{"compound": "BaMoF7", "space_group": "P21/c", "method": "HSE06 hybrid DFT", "theoretical band-gap energy [eV]": 2.34}
{"compound": "bismuth indate (BiInO3)", "space_group": "Pnma", "method": "HSE06 hybrid DFT", "theoretical band-gap energy [eV]": 3.69}
{"compound": "Cu3MgScSe4", "space_group": "P-43m", "method": "HSE06 hybrid DFT", "theoretical band-gap energy [eV]": 2.42}
{"compound": "K2AsH", "space_group": "Cmcm", "method": "HSE06 hybrid DFT", "theoretical band-gap energy [eV]": 1.90}
{"compound": "Sr2RhPuO6", "space_group": "P21/c", "method": "HSE06 hybrid DFT", "theoretical band-gap energy [eV]": 1.87}
{"compound": "C26H20N6", "space_group": "P-1", "method": "HSE06 hybrid DFT", "theoretical band-gap energy [eV]": 1.71}
{"compound": "inverse spinel cobalt gallate", "space_group": "Imma", "method": "HSE06 hybrid DFT", "theoretical band-gap energy [eV]": 2.62, "measured": "CoGa2O4 (spinel, Fd-3m): band gap = 3.55 eV"}
{"compound": "SrCoRhGe2", "space_group": "I-4m2", "method": "HSE06 hybrid DFT", "theoretical band-gap energy [eV]": 0.00}